Computed values

| Formula | Symmetry | Functional | Effective mass of electrons [m_0] |
|---|---|---|---|
| NH₄CN₇ | No. 4 | r²SCAN+rVV10 | 17.00 |
| CsZnGaAs2 | C2/m | r²SCAN+rVV10 | 0.29 |
| Na4BaSi2Se6 | C2 | r²SCAN+rVV10 | 0.70 |
| AgPdGaO4 | Imma | r²SCAN | 0.53 |
| TaRb₃S₄ | No. 62 | r²SCAN+rVV10 | 2.50 |
| AlGaTeS | No. 156 | r²SCAN+rVV10 | 0.54 |
| Rb₃TlSe₂O₈ | No. 164 | r²SCAN | 0.58 |
| MnLi₂Br₆ | No. 162 | r²SCAN+U+rVV10 | 2.70 |
| dysprosium iodate | No. 14 | r²SCAN | 3.60 |
| Sn₃TeSeS | No. 11 | r²SCAN+rVV10 | 0.19 |
| cerium(III) oxyfluoride | No. 166 | r²SCAN+U | 4.20 |
| Ni₂Mn₃VP₆O₂₄ | No. 1 | r²SCAN+U | 1.30 |
| AmTa2O7 | C2/m | r²SCAN | 6.40 |
| thortveitite-type copper(II) pyroarsenate | - | r²SCAN | 4.80 |
| ReK₂Br₅Cl | No. 107 | r²SCAN+rVV10 | 1.50 |
| NpAgK₂Cl₈ | No. 10 | r²SCAN+rVV10 | 1.80 |
| TiAu₃KSe₄ | No. 215 | r²SCAN+rVV10 | 0.20 |
| C₁₁H₁₅Cl₂NO₂ | No. 4 | r²SCAN+rVV10 | 7.20 |
| C₁₃H₁₈BrNO | No. 4 | r²SCAN+rVV10 | 7.60 |
| AcBrF₂ | No. 63 | r²SCAN | 0.41 |
| Na2CaP4O12 | P4/nbm | r²SCAN | 0.52 |
| UCs₂Se₂Br₂ | No. 139 | r²SCAN+rVV10 | 2.10 |
| NaZn₂Se₂O₇H | No. 62 | r²SCAN | 1.40 |
| Mg₃Ag₂Br₈ | No. 12 | r²SCAN+rVV10 | 0.34 |
| NbP₂Se₆ | No. 1 | r²SCAN+rVV10 | 1.70 |
| C₁₅H₁₇ClN₂O | No. 2 | r²SCAN+rVV10 | 15.00 |
| YbSr₂Na₃Sb₂As | No. 38 | r²SCAN+rVV10 | 0.26 |
| MoVGaO₆ | No. 102 | r²SCAN+U | 2.40 |
| NaLiInBr3 | P21/m | r²SCAN+rVV10 | 0.62 |
| PaNaI₄ | No. 12 | r²SCAN+rVV10 | 2.80 |
| Cs₂Al₂O₇H₆ | No. 41 | r²SCAN | 0.45 |
| InZnON | No. 26 | r²SCAN | 0.10 |